interstitial O near the interface of Al2O3 on cation-terminated In0.5Ga0.5As(001), 0.7 Å into the In0.5Ga0.5As from interface 2, the lower cation-terminated (001) face of In0.5Ga0.5As against Al2O3, bonded to 1 Al + 1 Ga + 1 In at charge 0, bonded to 1 Al + 1 Ga at charge -2, Fermi level at the VBM of In0.5Ga0.5As, against O2 molecules by DFT (r2SCAN) (remark: one site in one model; the defect moves or rebonds away from this site; not checked against measurements) => defect formation energy in charge state 0 -1.40 eV, defect formation energy in charge state -1 -0.44 eV
clean Ta(110) single-crystal surface, ordered monolayer of the thiol C12H10S (R-SH → RS* + ½ H2, R = biphenyl-4-yl), surface density 3.72 molecules per nm², 2 in each cell by rev-vdW-DF2 (remark: a packing with broken molecules is lower, so the layer may not last) => mean number of surface anchoring bonds 4 per molecule, mean molecule–substrate sulfur–tantalum bond distance 2.63 Å
monoclinic HfO2(-111) ALD starting surface with 2.3 terminal hydroxyls and 2.3 bridging hydroxyls (OH) per nm², reaction O-Co(C5H5)* + H2O → O-Co(OH)* + CpH (co-reactant's ligand exchange; following O-H* + CoCp2 → O-Co(C5H5)* + CpH; the grafted Co is bonded to two O of the surface), A = 1.31 nm² per surface cell by transition-state theory on rev-vdW-DF2//r2SCAN+rVV10 (remark: r2SCAN+rVV10 missed its lab check on barriers; a spin crossing wasn't calculated; the barrier may be largely the molecule's release from another site; the products lie above the transition state) => decadic logarithm of the rate per available site in 1/s, from the gas phase over the barrier, at 1 Torr and 300 °C 2.7, decadic logarithm of the rate per available site in 1/s, from the gas phase over the barrier, at 1 Torr and 400 °C 2.5, log10 k_ads→TS (k in s⁻¹) at 100 °C -0.9, log10 k_ads→TS (k in s⁻¹) at 200 °C 2.0, log10 k_ads→TS (k in s⁻¹) at 300 °C 3.9, log10 k_ads→TS (k in s⁻¹) at 400 °C 5.2
gas-phase ion-pair formation e⁻ + SbMe2(tBu) → SbMe2⁻ + tBu⁺ + e⁻ by PBE0-D3(BJ)//ωB97X-D3(BJ) (remark: not checked against measurements) => thermodynamic threshold energy at 0 K 8.00 eV